Simulation summary

We ran DFT-r2SCAN on trigonal NiAs2O6 in P-31m, #162 and found that its computed least direct gap is 3.02 eV.
We ran DFT-HSE06 on orthorhombic SnRb4O3 in Pbca, #61 and found that its computed least direct gap is 3.04 eV and its computed band gap with spin-orbit coupling is 2.98 eV.